Computed values

* intermetallic Ca₂ScZrBi₄ [P2/m, no. 10]: r²SCAN+rVV10 mean interband ε2 from 800 to 2500 nm 18
* LuNbB4 [P6/mmm]: r²SCAN mean interband ε2 from 800 to 2500 nm 27
* Sc3MgIr4 [R-3m]: r²SCAN mean interband ε2 from 800 to 2500 nm 27
* Y3Au4Sn2Si2 [Immm]: r²SCAN mean interband ε2 from 800 to 2500 nm 30
* Ba2Rh5Sb4 [Fmmm]: r²SCAN mean interband ε2 from 800 to 2500 nm 26
* intermetallic HfPt₄Zn₂In [P4/mmm, no. 123]: r²SCAN mean interband ε2 from 800 to 2500 nm 22
* FeB-type zirconium monogermanide: r²SCAN mean interband ε2 from 800 to 2500 nm 41
* Ca₂PtSi₃ (calcium platinum silicide) [Fmmm, no. 69]: r²SCAN mean interband ε2 from 800 to 2500 nm 20
* Ga₂Cu₂IrNiTi₂ [P-4m2, no. 115]: r²SCAN mean interband ε2 from 800 to 2500 nm 23
* AuRuTe4 [P2/m]: r²SCAN+rVV10 mean interband ε2 from 800 to 2500 nm 25
* La2Ni2Zn3Al [Cm]: r²SCAN mean interband ε2 from 800 to 2500 nm 36
* SrScSb (strontium scandium antimonide) [P4/nmm, no. 129]: r²SCAN+rVV10 mean interband ε2 from 800 to 2500 nm 12
* beta-V₃S: r²SCAN mean interband ε2 from 800 to 2500 nm 59
* Rh₅IrB₄ (rhodium iridium boride) [C2/m, no. 12]: r²SCAN mean interband ε2 from 800 to 2500 nm 34
* Y₆Rh₂Ge (yttrium rhodium germanide) [Immm, no. 71]: r²SCAN mean interband ε2 from 800 to 2500 nm 36
* intermetallic Hf₄Ru₅Ga [P4/mmm, no. 123]: r²SCAN mean interband ε2 from 800 to 2500 nm 17